First-principles data

Calculations on a hydroxyl's O at interstitial H (charge -1; with two electrons trapped on metals) in amorphous form of InGaZnO$_{4}$ with HSE06 ΔSCF on r2SCAN geometries (remark: a learned potential made the glass; without the cell's charged background, about 0.2 eV higher per unit of positive charge; some sites may ionize in a larger cell; some sites aren't minima in HSE06; most sites include a lasting rearrangement of the glass; most sites are probably less stable than at charge +1) yield an O 1s core-level shift (CLS) from the mean O 1s binding energy of the defect-free film, averaged over the 3 sites with 1 Ga and 2 Zn nearest neighbours of 1.27 eV, an O 1s core-level shift (CLS) from the mean O 1s binding energy of the defect-free film, averaged over the 5 sites with 2 In and 1 Zn nearest neighbours of 0.82 eV, an O 1s core-level shift (CLS) from the mean O 1s binding energy of the defect-free film, averaged over the 11 sites with 1 In and 1 Ga nearest neighbours of 1.21 eV, a site-averaged O 1s CLS in 1 In + 1 Ga + 1 Zn coordination (5 sites, site BE minus mean O BE in the defect-free film) of 1.13 eV, an O 1s core-level shift (CLS) from the mean O 1s binding energy of the defect-free film, averaged over the 3 sites with 1 In and 1 Zn nearest neighbours of 0.54 eV and an O 1s core-level shift (CLS) from the mean O 1s binding energy of the defect-free film, averaged over the 14 sites with 1 In and 2 Zn nearest neighbours of 1.13 eV.

With r2SCAN+rVV10, we obtain for a loss peak (mostly the C-H stretch of CH2 bonded to C and three Ru; the lower in wavenumber of 2 such) in the infrared difference spectrum (after less before, reacting groups only, field normal to the surface, 20 cm-1 line width) of the step Et* + H* → C2H6 (earlier: C2H6 dissociates at a bond to H) on bare (0001)-oriented Ru (1.0 nm² cell) (remark: such values missed their lab check in r2SCAN+rVV10; the product may have lower forms) a harm. freq. of 2307 cm⁻¹.

With optB88-vdW//r2SCAN+rVV10, we obtain for the reaction O-H* + RuCp2 → O-Ru(C5H5)* + CpH (RuCp2 = bis(cyclopentadienyl)ruthenium) at a full inhibitor layer of bis(dimethylamino)dimethylsilane (bound by SiMe2(NMe2)2 + H* → SiC4H12N* + C2H7N; 2.1 per nm²) on a-SiO$_{2}$ with an OH site density of 4.1 sites/nm² (1.45 nm² cell) (remark: not checked against measurements; one patch of a glass that a learned potential made; the separated products may be too high; the slab has a lower form) an overall reaction energy, separated reactants to separated products of 1.99 eV.

With hybrid DFT (HSE06), we obtain for a defect pair of oxygen-site fluorine and hafnium-site tin in monoclinic HfO$_{2}$ (in its lowest form at each charge) (remark: its two charges lie on unlike sites or axes; not checked against measurements) an ε(+/-) − E$_{v}$ of 4.14 eV, a ∂(ε(+1/-1) − E$_{VBM}$)/∂P of 43 meV/GPa and a pressure coefficient of E$_{C}$ − ε(+1/-1) of -43 meV/GPa.